When the reaction Al(NH2)3* → Al vacancy + Al(NH2)3(g) at a top Al atom (originally bonded to 6 F) on alpha-AlF3 (01-12), 6-fold coordinated site (1.92 nm² surface cell) is calculated with HSE06-D3(BJ)//r²SCAN+rVV10 (remark: not checked against measurements), the E_des of the etch product is 6.55 eV. We ran ωB97M-V//r²SCAN+rVV10 on the reaction Hf(hfac)2* + 2 F* → Hf vacancy + HfF2(hfac)2(g) at a top Hf atom (originally bonded to 6 F; already out on the surface, 6.3 Å from its lattice site) on F-terminated m-HfO2(-111) (18.3 F nm⁻²) (1.31 nm² cell of a rebuilt version of the surface) (remark: not checked against measurements; crowded by its periodic images; the surface has many rebuilt forms, and lower ones may exist; the surface is metastable, as it has a lower form) and found that its E_des of the etch product is 3.57 eV. When the reaction Zr(dmae)* + 3 F* → ZrF3(dmae)(g) (dmae = 2-dimethylaminoethoxide) at the added Zr atom (originally bonded to 6 F) on β-ZrF4(100) with one ZrF4 adunit (1.54 nm² surface cell) is calculated with ωB97M-V//r²SCAN+rVV10 (remark: not checked against measurements), the E_des of the etch product is 2.90 eV. We ran ωB97M-V//r²SCAN+rVV10 on the reaction Hf(acac)2* + 2 F* → Hf vacancy + HfF2(acac)2(g) at a top Hf atom (originally bonded to 6 F) on HfF4(-111) (1.78 nm² surface cell) (remark: not checked against measurements) and found that its E_des of the etch product is 3.72 eV. We ran HSE06-D3(BJ)//r²SCAN+rVV10 on the reaction Ga(NH3)* + 3 F* → GaF3(NH3)(g) at the added Ga atom (originally bonded to 6 F) on GaF3(01-12) with an extra GaF3 formula unit (2.01 nm² surface cell) (remark: not checked against measurements) and found that its E_des of the etch product is 2.69 eV. We ran RPBE//r²SCAN+rVV10 on the reaction Sc(py)2* + 3 F* → Sc vacancy + ScF3(py)2(g) (py = pyridine) at a top Sc atom (originally bonded to 6 F) on ScF3(100) surface at a six-coordinate site (1.62 nm² surface cell) (remark: not checked against measurements; a state may be metastable; includes a rearrangement of the surface; the vacancy's form may be peculiar to r2SCAN+rVV10) and found that its E_des of the etch product is 2.40 eV.